According to PBEsol on HSE06 geometries, an As-on-Ge substitution in rutile GeO₂ (P4₂/mnm, #136) (charge 0, spin 1/2, about D2h symmetry, nucleus: Ge with 6 O at 1.87 to 1.92 Å, 2.9 Å from the atom with the most spin, mean of 2 alike) (remark: this charge is never the stable one; the sign means little, as η is near 1) has a ⁷³Ge quadrupolar coupling constant of 15.8 MHz.